Compound; Theory; Remark; Result
reaction Ti(cyclo[CCHCHCHCH])* → Ti* + cyclo[CCHCHCHCH]* on Al-terminated γ-TiAl(110); rev-vdW-DF2; -; "breaking Ti-C bond distance at the TS 3.93 Å; magnitude of the imaginary vibrational wavenumber at the saddle point, slab kept rigid 47 cm-1; net adsorbate charge at the transition state from Bader analysis -1.15 e; ZPE(TS) − ZPE(reactant state) -0.05 eV"
reaction Ti(Cp)* + H* → Ti* + CpH* on Al-terminated Al3Ti(110); rev-vdW-DF2; "the saddle is only one stage's, and another may be higher; DFT didn't follow the whole path"; "breaking Ti-C bond distance at the TS 3.92 Å; C-H bond length in the transition state (forming bond) 1.11 Å; magnitude of the imaginary vibrational wavenumber at the saddle point, slab kept rigid 10 cm-1; net adsorbate charge at the transition state from Bader analysis -0.81 e; ZPE(TS) − ZPE(reactant state) 0.05 eV"
reaction Ti(CH3)Cp2* → Ti(CH3)(Cp)* + (Cp)* on Si-terminated C54-TiSi2(111); rev-vdW-DF2; "a much lower path may exist; DFT didn't follow the whole path"; "breaking Ti-C bond distance at the TS 2.58 Å; magnitude of the imaginary vibrational wavenumber at the saddle point, slab kept rigid 47 cm-1; net adsorbate charge at the transition state from Bader analysis -0.26 e; ZPE(TS) − ZPE(reactant state) -0.09 eV"
the reaction Ti(N(CH3)2)3(Cp)* → Ti(N(CH3)2)3* + (Cp)* on Si-terminated TiSi(210) (axes b < c < a); rev-vdW-DF2; -; "breaking Ti-C bond distance at the TS 2.48 Å; magnitude of the imaginary vibrational wavenumber at the saddle point, slab kept rigid 18 cm-1; net adsorbate charge at the transition state from Bader analysis -0.24 e; ZPE(TS) − ZPE(reactant state) -0.01 eV"